Simulation summary

Calculations on monoclinic LuScSi₂O₇ (C2) with MACE-MPA-0 (machine-learned potential) yield a bulk modulus of 153 GPa.

Calculations on HfC (P63mc) (-1.5% biaxial strain in the (0001) plane) with PBE0@PBE yield a calculated band gap of 2.0 eV.

Calculations on Zr2SeTe3 (P3m1) with HSE06 yield a calculated band gap of 0.0 eV.

With PBEsol+D3, we obtain for rhombohedral In₂SbBi (R3m) a lowest optical phonon at the zone centre (negative if imaginary) of 25.06 cm⁻¹.

With PBE, we obtain for a two-dimensional structure of CdHgBr₄ an ionization energy of 7.1 eV.

Calculations on monoclinic PtNi₃Pd₂Si₂ (Pm) with SevenNet-l3i5 (machine-learned potential) yield a volume of 13 Å³/atom.

Calculations on InGaAl2O6 (Cm) with PBEsol (remark: without LO-TO splitting) yield a top optical phonon of 791 cm-1.

Calculations on rhombohedral AuAlTe₂ (R3̄m) with r²SCAN yield an energy of formation of -0.2 eV/atom.

With PBEsol, we obtain for monoclinic SnGeSi₂O₈ (C2) (+0.8% uniaxial strain along [100]) a calculated band gap of 3.4 eV.

Calculations on SrZrRu6Si4 (P6/mmm) with MACE-MPA-0 (machine-learned potential) yield a volume of 16 Å³/atom.

Calculations on cubic AgCdSb (F4̄3m) with LDA yield a volume of 23 Å³/atom.

Calculations on tetragonal CrF₂ (P4₂/mnm) with PBE (remark: not the ground state) yield a net moment of 0.0 μB/atom.

With PBEsol, we obtain for tetragonal InGa₃N₄ (P4̄m2) (-1.2% biaxial strain in the (001) plane) a volume of 12 Å³/atom.

Calculations on orthorhombic H₂SeO₄ (P2₁2₁2₁) (+1% uniaxial strain along [010]) with HSE06@PBE yield a calculated smallest direct gap of 5.724 eV.

With HSEsol, we obtain for hexagonal MoWTe₄ (P6̄m2) a calculated smallest direct gap of 1.381 eV.

Calculations on a sheet of WMoO6 with PBEsol yield a lowest optical phonon at the zone centre (negative if imaginary) of 60.81 cm⁻¹.